First-principles data

PET-OMAD-S (machine-learned potential) predicts that MoPN3 [Amm2] has a ΔHf of -0.40 eV per atom.

PBE+D3(BJ) predicts that I-AuBr (biaxially strained by +1% in the (110) plane) has a theoretical minimum direct band gap of 1.751 eV.

PBE predicts that CsCl-type AlPd (uniaxial strain ∥ [110]: +1.6%) has a min. optical phonon freq. at Γ (imag. as negative) of 212.6 1/cm.

PET-OMat-S (machine-learned potential) gives HfTiNbN3 [P-3m1] a V/N of 10.8 Å³ per atom.

r2SCAN predicts that Mg4Ag3Au [Im-3m] (biaxially strained by -1.5% in the (001) plane) (remark: doubtful: the k-mesh, or the interpolation on it, may be too coarse) has a V/N of 17.7 Å³ per atom.

PBEsol+D3(BJ) gives trigonal Te [P3121] (+2% (0001) biaxial strain, out-of-plane dimension fixed) an E_strain of 6.013 meV per atom and a mean in-plane stress σ∥ (positive = tensile) of 1.579 GPa.

r2SCAN+rVV10 gives B2NSb [P-6m2] a V/N of 18.0 Å³ per atom.

PET-OMAD-S (machine-learned potential) gives Ba2LaTaO6 [R-3] (+4.5% (0001) biaxial strain, out-of-plane dimension fixed) a min. optical phonon freq. at Γ (imag. as negative) of 51.95 1/cm.